First-principles data

rVV10 gives a neutral interstitial hydrogen atom in tetragonal Ni₆In₂N in P4/mmm, #123 (36-atom cell) a D(E) averaged from about 0.4 eV below to about 0.4 eV above EF of 0.707 states/eV per atom.

r2SCAN+SOC predicts that HfIrRhSn in I-4m2 (remark: doubtful: the average over energy may be far from the value at the Fermi level itself, and can even change the other way) has a D(E) averaged from about 0.4 eV below to about 0.4 eV above EF of 0.405 states/eV per atom.

HSE06 gives orthorhombic NbW₃Mo₂ in Imma, #74 a D(E) averaged from about 0.4 eV below to about 0.4 eV above EF of 0.346 states/eV per atom.

BEEF-vdW predicts that a neutral molybdenum-site vacancy (site 1 of 3) in trigonal Mo₃MnGa₂C₂ in P3m1, #156 (32-atom cell) has a D(E) averaged from about 0.4 eV below to about 0.4 eV above EF of 0.489 states/eV per atom, a spin polarization around the Fermi energy of -15.34 %, a net spin magnetisation per cell of 8.717 Bohr magnetons and a maximum spin magnetic moment on a single atom of 2.362 Bohr magnetons.

SCAN gives monoclinic SnPb₃O₈ in Pm, #6 a D(E) averaged from about 0.4 eV below to about 0.4 eV above EF of 0.435 states/eV per atom.

vdW-DF2 predicts that hexagonal CaPd₃Al₂ in P6/mmm, #191 (remark: doubtful) has a D(E) averaged from about 0.4 eV below to about 0.4 eV above EF of 0.344 states/eV per atom.

rev-vdW-DF2 predicts that lead substituting for arsenic in rhombohedral Ba₂Pt₆GeAs in R-3m, #166 (1 in 4) has a D(E) averaged from about 0.4 eV below to about 0.4 eV above EF of 0.403 states/eV per atom.

r2SCAN+SOC predicts that tetragonal Pd₃Al in I4/mcm, #140 has a D(E) averaged from about 0.4 eV below to about 0.4 eV above EF of 0.519 states/eV per atom.

optPBE-vdW predicts that Ru substituting for Co in Nb2CoNi3 in P63/mmc (1 in 6) has a D(E) averaged from about 0.4 eV below to about 0.4 eV above EF of 1.424 states/eV per atom, a spin polarization around the Fermi energy of 0.07 % and a maximum spin magnetic moment on a single atom of 0.698 Bohr magnetons.

r²SCAN predicts that copper substituting for platinum in fluorite-type PtSn₂ (1 in 8) has a D(E) averaged from about 0.4 eV below to about 0.4 eV above EF of 0.326 states/eV per atom.

TM predicts that orthorhombic CuInCrS₄ in Imma, #74 has a D(E) averaged from about 0.4 eV below to about 0.4 eV above EF of 0.567 states/eV per atom, a spin polarization around the Fermi energy of 44.06 % and a maximum spin magnetic moment on a single atom of 2.773 Bohr magnetons.

r2SCAN+SOC gives a neutral yttrium-site vacancy (next to 4 Bi and 2 S) in tetragonal Y₅Bi₄S in I4/m, #87 (30-atom cell) a D(E) averaged from about 0.4 eV below to about 0.4 eV above EF of 0.216 states/eV per atom.

r²SCAN predicts that Ti3Nb2CN4 in C2/m has a D(E) averaged from about 0.4 eV below to about 0.4 eV above EF of 0.392 states/eV per atom.

LDA gives tetragonal TaMn₂Ge in P4/mmm, #123 a D(E) averaged from about 0.4 eV below to about 0.4 eV above EF of 0.917 states/eV per atom and a maximum spin magnetic moment on a single atom of 0.461 Bohr magnetons.

vdW-DF3-opt2 predicts that Y2Au2Pb in P42/mnm has a D(E) averaged from about 0.4 eV below to about 0.4 eV above EF of 0.515 states/eV per atom.

HSE06 gives antimony substituting for tin (next to 12 Nb) in orthorhombic Ta₂Nb₁₀Sn₃As in Pmmm, #47 (1 in 6) a D(E) averaged from about 0.4 eV below to about 0.4 eV above EF of 0.726 states/eV per atom.

HSE06 gives a neutral calcium-site vacancy in monoclinic CaIrNi in C2/m, #12 (36-atom cell) a D(E) averaged from about 0.4 eV below to about 0.4 eV above EF of 0.455 states/eV per atom.

r2SCAN+SOC gives hafnium substituting for strontium in rhombohedral BaSrRhGe in R3m, #160 (1 in 7) a D(E) averaged from about 0.4 eV below to about 0.4 eV above EF of 0.851 states/eV per atom.

HSE03 gives a neutral B vacancy (site 3 of 8) in Fe5Co3B8 in Pm (32-atom cell) a D(E) averaged from about 0.4 eV below to about 0.4 eV above EF of 0.293 states/eV per atom, a spin polarization around the Fermi energy of -12.10 %, a net spin magnetisation per cell of 27.55 Bohr magnetons and a maximum spin magnetic moment on a single atom of 2.704 Bohr magnetons.

HISS predicts that a neutral iridium-site vacancy in hexagonal HfIrGe in P6₃mc, #186 (36-atom cell) has a D(E) averaged from about 0.4 eV below to about 0.4 eV above EF of 0.376 states/eV per atom.

HSE06 predicts that Ti3IrCo2 in P-3m1 has a D(E) averaged from about 0.4 eV below to about 0.4 eV above EF of 0.380 states/eV per atom, a spin polarization around the Fermi energy of 59.37 % and a maximum spin magnetic moment on a single atom of 1.817 Bohr magnetons.

LDA gives neutral aluminum on the titanium site in orthorhombic TiAl₂ in Pmmn, #59 (24-atom cell) a D(E) averaged from about 0.4 eV below to about 0.4 eV above EF of 0.677 states/eV per atom.

HSE06 predicts that tetragonal NiCuSn₄ in P4/mmm, #123 has a D(E) averaged from about 0.4 eV below to about 0.4 eV above EF of 0.334 states/eV per atom.

HSE12s predicts that Sn substituting for Sb (site 1 of 3) in Ba2AgZn3Sb4 in P-4m2 (25% Sn) has a D(E) averaged from about 0.4 eV below to about 0.4 eV above EF of 0.190 states/eV per atom.